r2SCAN meta-GGA run on Zr4CN3 (space group I4/mmm, no. 139) finished: total magnetic moment per atom = 0.00 Bohr magnetons per atom
DFT (PBEsol) run on TaRu2Al2 (space group I4/mmm) finished: theoretical density = 10.15 g/cm³, density of states at the Fermi level = 0.49 per eV per atom